DFT results

At the r²SCAN+SOC level, C₄MoSi₃ [P1, no. 1] shows a density of states within about 0.4 eV of the Fermi level of 0.299 states/eV per atom.